1. Co4GaGeMn2 in R-3m, #166: r²SCAN, with a core hole average Co 2p3/2 binding energy (core-hole method) 777.96 eV, site-to-site spread in Co 2p3/2 binding energy (max − min) 0.03 eV